DFT results

Q: What does DFT-r2SCAN give for a Zn atom (bonded to 4 O; 2.68 Å from the defect) at an O vacancy holding two H (charge +2; as one H on metal and a hydroxyl; the missing O was bonded to 2 In and 1 Zn; nearest metals In at 2.1 Å, In at 2.1 Å, Zn at 2.6 Å, Zn at 3.6 Å and Zn at 3.6 Å) in low-density amorphous structure of InGaZnO₄ at 5.53 grams per cubic centimetre (remark: such values missed their lab check; a learned potential made the glass)?
A: The quadrupole coupling C_Q of ⁶⁷Zn is 26.8 MHz and the field-gradient asymmetry η is 0.33.